Q: What does HSE06 give for Rb2PdO2 (#71)?
A: The theoretical bandgap is 3.03 eV.

Task: estimate the r2SCAN result for LuSnO (#129).
Answer: DOS near EF (about ±0.2 eV) 0.184 states/eV per atom